Calculated properties

Crystal; Space group; System; Method; Remark; Result
InNi6Sc12; No. 204; -; r2SCAN; the magnetic order is undecided; net magnetic moment 0.1 μB/atom
CaGa2P2; No. 194; -; PBEsol, with the gap widened to HSE06's; -; "electronic permittivity with the gap widened to HSE06's 10.6; static permittivity with the gap widened to HSE06's 17.2"
AlIn3P4; No. 215; -; r2SCAN+rVV10; -; volume 24 Å³/atom
RuSiU; No. 62; -; r2SCAN; -; "largest atomic moment 1.89 μB; magnetisation 0.00 T; size of the spin polarisation at Fermi level 0.00 %; lead of parallel spins over the best other order -15 meV per magnetic atom"
Al3CaCu2; No. 191; -; r2SCAN; -; "shear modulus 68 GPa; Young's modulus 163 GPa"
stillwellite-type AsBBaO5; -; -; r2SCAN's bands fitted to HSE06's (with spin-orbit coupling); -; band gap of the bands used, in HSE06 with spin-orbit coupling 5.87 eV
NSnTi3; No. 221; -; r2SCAN, for the best-conducting or the mean polarisation; above a zero of ε1 at 0.75 eV that is too damped to count; energy of the lowest plasmon for the best-conducting or the mean polarisation 16.79 eV
(10-10)-oriented AuSb surface; No. 194; -; r2SCAN+rVV10; -; surface energy 0.6 J/m2
beta′-molybdenum(VI) oxide; No. 14; -; Boltzmann equation in r2SCAN+U; -; "share of the lattice thermal conductivity that is tunnelling between modes in r2SCAN+U at 300 K 16.85 %; ratio of the best direction's lattice thermal conductivity to the worst's at 300 K by the Boltzmann equation in r2SCAN+U 2.41; lattice thermal conductivity in its worst direction at 300 K by the Boltzmann equation in r2SCAN+U 3.12 W/(m K); mean width of the phonons, as a share of their frequency, in r2SCAN+U at 300 K 2.4 %; mean lattice thermal conductivity at 300 K by the Boltzmann equation in r2SCAN+U 4.71 W/(m K)"
chalcopyrite-type zinc tin phosphide; -; carriers: electrons; HSE06 with spin-orbit coupling where it matters, at 300 K; -; density-of-states mass of the electrons in HSE06 0.12 mₑ
In2N4SiZn; No. 121; -; r2SCAN; -; "shear modulus 79 GPa; Young's modulus 206 GPa"
CuHg2AlTe4; I-4; -; HSE06; -; "calculated least direct gap 0.98 eV; calculated band gap with spin-orbit coupling 0.73 eV; density 6.68 g/cm³; energy above competing phases 2 meV/atom"
Sr3Ag; Pnma; -; r2SCAN; the magnetic order is undecided; "largest atomic moment 0.04 μB; magnetisation 0.03 T; size of the spin polarisation at Fermi level 1 %"
silver aluminate (AgAlO2); No. 194; -; r2SCAN; -; lattice thermal conductivity in its best direction at 300 K by the Boltzmann equation in r2SCAN 44.73 W/(m K)
Ga2NiZr6; No. 189; -; r2SCAN; -; volume 20 Å³/atom
Hf3O8Sn; No. 3; -; r2SCAN+rVV10; -; bulk modulus 187 GPa